Computed values

A substitutional Zr impurity at the Ru site in Ba₂LaRuO₆ (P-1, No. 2) (1 in 4) was studied in r2SCAN (remark: not the ground state), where its lattice constant a equals 6.055 angstrom, its lattice constant b equals 6.081 angstrom, its c-axis length equals 6.058 angstrom, its avg. dopant–NN distance (6 neighbors) equals 2.101 angstrom and its relative variation of the volume per atom equals 1.617 %.
A Sn$_{\mathrm{V}}$ center in CV$_2$ (P$\bar{3}$m1, no. 164) (8.33% Sn doping) was studied in r2SCAN, where its lattice constant a equals 2.904 angstrom, its c-axis length equals 4.615 angstrom, its avg. dopant–NN distance (3 neighbors) equals 2.380 angstrom and its relative variation of the volume per atom equals 4.439 %.